First-principles data

HSE06 ΔSCF on r2SCAN+rVV10 geometries run on amorphous SiO2 with 4.1 OH groups/nm², C atom (in a molecule with no bond to the surface; bonded to 3 H and Si; one of 2 alike) of intact adsorbed SiMe2Cl2, coverage = 0.69/nm2 (remark: not checked against measurements; one small patch, and a learned potential made the glass; the surface is metastable, as it has a lower form) finished: core-level C 1s binding-energy shift (relative to C bonded to 3 H and Si in gaseous SiMe2Cl2) = -0.60 eV
PBEsol ΔSCF on r2SCAN+rVV10 geometries run on bare Ta(110), C atom (in C2H6N; bonded to 3 H and N; one of 2 alike) of the adsorbed product of the step Hf(NMe2)4 → Hf(NMe2)3* + NMe2*, coverage 0.81 per nm² (remark: not checked against measurements; the product may have lower forms) finished: core-level C 1s binding-energy shift (relative to C bonded to 3 H and N in gaseous Hf(NMe2)4, a mean over 8 such atoms, after adding the adsorbate-free surface's work function) = -0.62 eV
PBEsol ΔSCF on r2SCAN+rVV10 geometries run on hydroxylated α-Al2O3(0001) surface with 15.3 bridging OH groups per nm², C atom (in C6H17HfN2O; bonded to 3 H and N; one of 2 alike) of the adsorbed product of the step O-Hf(NEtMe)3* + H2O → O-Hf(NEtMe)2(OH)* + HNEtMe (earlier: Hf(NEtMe)4 binds at O-H and loses NEtMe as HNEtMe), coverage = 0.73/nm2 (remark: not checked against measurements; the product may have lower forms) finished: core-level C 1s binding-energy shift (relative to C bonded to 3 H and N in gaseous Hf(NEtMe)4, a mean over 4 such atoms) = -1.31 eV
r2SCAN ΔSCF on r2SCAN+rVV10 geometries run on Ru(0001)-(2×2) with 0.25 ML of O in hcp sites, C atom (bonded to 3 H and C; one of 6 alike) of intact adsorbed SiH2(NHtBu)2, coverage = 0.57/nm2 (remark: not checked against measurements; at best metastable, as a reacted form is lower) finished: core-level C 1s binding-energy shift (relative to C bonded to 3 H and C in gaseous SiH2(NHtBu)2, after adding the adsorbate-free surface's work function) = -0.62 eV, initial-state part of the C 1s shift (relative to C bonded to 3 H and C in gaseous SiH2(NHtBu)2, after adding the adsorbate-free surface's work function) = 0.92 eV, final-state (screening) part of the C 1s shift (relative to C bonded to 3 H and C in gaseous SiH2(NHtBu)2, after adding the adsorbate-free surface's work function) = -1.54 eV
PBEsol ΔSCF on r2SCAN+rVV10 geometries run on hydroxylated wz-ZnO(0001) (5.6 μ-OH nm⁻²), C atom (in C4H10Ga; bonded to 3 H and C; one of 2 alike) of reacted GaEt3 (split into C4H10Ga (on O) and C2H5 (on Zn)), coverage = 0.92/nm2 (remark: not checked against measurements; the slab has an unscreened polarization field; other products may be lower) finished: core-level C 1s binding-energy shift (relative to C bonded to 3 H and C in gaseous GaEt3) = -2.30 eV
r2SCAN ΔSCF on r2SCAN+rVV10 geometries run on pristine p(2×2)-reconstructed Ge(100) with buckled dimers, C atom (bonded to N and 2 C; one of 2 alike) of intact adsorbed benzotriazole, coverage = 0.78/nm2 (remark: not checked against measurements; less sure, as electrons probably drifted into a level that the hole pulls down) finished: core-level C 1s binding-energy shift (relative to C bonded to N and 2 C in gaseous benzotriazole, a mean over 2 such atoms) = -0.14 eV, final-state (screening) part of the C 1s shift (relative to C bonded to N and 2 C in gaseous benzotriazole, a mean over 2 such atoms) = -1.75 eV
r2SCAN ΔSCF on r2SCAN+rVV10 geometries run on bare Cu(100), C atom (bonded to 3 H and N; one of 2 alike) of intact adsorbed SiMe3(NMe2), coverage 0.99 per nm² (remark: not checked against measurements) finished: core-level C 1s binding-energy shift (relative to C bonded to 3 H and N in gaseous SiMe3(NMe2), after adding the adsorbate-free surface's work function) = -0.82 eV, initial-state part of the C 1s shift (relative to C bonded to 3 H and N in gaseous SiMe3(NMe2), after adding the adsorbate-free surface's work function) = 1.49 eV, final-state (screening) part of the C 1s shift (relative to C bonded to 3 H and N in gaseous SiMe3(NMe2), after adding the adsorbate-free surface's work function) = -2.31 eV
PBEsol ΔSCF on r2SCAN+rVV10 geometries run on clean Mo(110), C atom (bonded to H and 2 C, and to 3 Mo of the surface) of intact adsorbed Ru(EtCp)2, coverage = 0.89/nm2 (remark: not checked against measurements; partly dissociated, with a bond stretched by over 18%) finished: core-level C 1s binding-energy shift (relative to C bonded to H, 2 C and Ru in gaseous Ru(EtCp)2, 1.43, 1.43 and 2.18 Å from its heavy neighbours, after adding the adsorbate-free surface's work function) = -0.61 eV
PBEsol ΔSCF on HSE06 geometries run on nitrogen-containing SiO2 on the ±(0001) surfaces of 4H-SiC, C atom (bonded to 2 H at 1.09 Å and 2 Si at 1.93 to 1.97 Å; bonded to the added H; 1.3 Å into the amorphous SiO2 from the interface at the Si face (0001) of 4H-SiC) at interstitial H (charge 0; spin moment 1 μB; 1.5 Å into the amorphous SiO2 from the interface at the Si face (0001) of 4H-SiC) in a stack (remark: atoms' shifts narrowly missed their lab check; one small model of the interface; the mean of any spin-split line; includes a wider rearrangement of the stack; atoms move off their sites) finished: core-level C 1s binding-energy shift (relative to the same atom without the defect) = -0.02 eV
r2SCAN ΔSCF on r2SCAN+rVV10 geometries run on OH-terminated m-ZrO2(-111) (4.5 bridging OH nm⁻²), C atom (bonded to 2 H, O and C; one of 3 alike) of intact adsorbed (3-aminopropyl)triethoxysilane, coverage = 0.75/nm2 (remark: not checked against measurements; a bond of the surface opens) finished: core-level C 1s binding-energy shift (relative to C bonded to 2 H, O and C in gaseous APTES) = -0.21 eV, initial-state part of the C 1s shift (relative to C bonded to 2 H, O and C in gaseous APTES) = 0.80 eV, final-state (screening) part of the C 1s shift (relative to C bonded to 2 H, O and C in gaseous APTES) = -1.01 eV
RPBE ΔSCF on r2SCAN+rVV10 geometries run on clean Ir(111), C atom (in C5H4; bonded to H and 2 C, and to Ir of the surface; C-C 1.42 to 1.48 Å, C-surface Ir 2.32 Å; one of 2 alike) of the adsorbed product of the step C5H5* → C5H4* + H* (earlier: Cp is adsorbed alone), coverage = 0.98/nm2 (remark: not checked against measurements; the product may have lower forms) finished: core-level C 1s binding-energy shift (relative to C bonded to H and 2 C in gaseous CpH, C-C 1.35 to 1.46 Å, after adding the adsorbate-free surface's work function) = -0.68 eV